Within DFT (PBEsol), 2e15 cm-3 doped 2H-Ga3InN4 of thickness 8 µm is found to have an energy of formation from the binary constituents of 42.6 meV per atom. Within DFT (PBEsol), GaInAsSb under −2% strain is found to have an energy of formation from the binary constituents of 62.0 meV per atom. AlGaAs2 with a thickness of 1.6 µm and a doping concentration of 1 × 10¹⁵ cm⁻³ was studied in DFT (PBEsol), where its energy of formation from the binary constituents equals 4.4 meV per atom. 10 µm of 3C-BN, doped to 5e16 cm⁻³ was studied in DFT (PBEsol), where its energy of formation from the binary constituents equals 0.0 meV per atom. GaInSb2 under −0.3% strain was studied in DFT (PBEsol), where its energy of formation from the binary constituents equals 15.6 meV per atom. Within DFT (PBEsol), Al2Ga2As3P with a thickness of 1.4 µm and a doping concentration of 1 × 10¹⁵ cm⁻³ is found to have an energy of formation from the binary constituents of 16.0 meV per atom. Ga4As3P with a thickness of 0.64 µm and a doping concentration of 1 × 10¹⁵ cm⁻³ was studied in DFT (PBEsol), where its energy of formation from the binary constituents equals 6.2 meV per atom. Within DFT (PBEsol), a 5 µm zinc-blende AlGaN2 layer doped at 1.8×10¹⁶ cm⁻³ is found to have an energy of formation from the binary constituents of 16.0 meV per atom.